Computed values

At the PET-OMat-S (machine-learned potential) level, CoNi (Pnma, #62) shows a volume of 10.8 Å³/atom.